Q: What does DFT-r2SCAN give for Na2S4ScTi (P2/m) (remark: doubtful: the cells may be in different spin or electronic states, so their differences needn't come from the stated change)?
A: The DOS within ~0.2 eV of EF is 0.379 states/eV per atom.

Q: What does PBEsol+SOC give for Fe3Ni (Immm) (at 8 GPa)?
A: The DOS within ~0.2 eV of EF is 1.195 states/eV per atom, the highest spin moment of any atom is 2.456 Bohr magnetons and the maximum magnitude of the site-projected orbital moment is 0.053 Bohr magnetons.

Q: What does DFT-r2SCAN give for FeSi-type chromium monosilicide (-1.5% biaxial strain in the (110) plane) (remark: doubtful: the average over energy may be far from the value at the Fermi level itself, and can even change the other way)?
A: The DOS within ~0.2 eV of EF is 0.952 states/eV per atom.

Task: estimate the MN15-L result for AlFeSn (I4mm).
Answer: DOS within ~0.2 eV of EF 0.531 states/eV per atom, average Fermi velocity 3.577 10⁵ m/s, spin polarisation in the vicinity of the Fermi level -42.85 % and highest spin moment of any atom 2.085 Bohr magnetons

Task: estimate the vdW-DF-C09 result for WIr4 (I4/m).
Answer: DOS within ~0.2 eV of EF 0.851 states/eV per atom

Task: estimate the OFR2 result for Cu3Se2 (R32) (at 4 GPa).
Answer: DOS within ~0.2 eV of EF 0.845 states/eV per atom

Q: What does DFT-PBEsol give for IrNiZr2 (Amm2)?
A: The DOS within ~0.2 eV of EF is 0.774 states/eV per atom and the average Fermi velocity is 3.343 10⁵ m/s.

Q: What does DFT-r2SCAN give for Ag2Cu3Ru (P3m1) (-1.2% biaxial strain in the (0001) plane)?
A: The DOS within ~0.2 eV of EF is 0.477 states/eV per atom and the spin polarisation in the vicinity of the Fermi level is 0.01 %.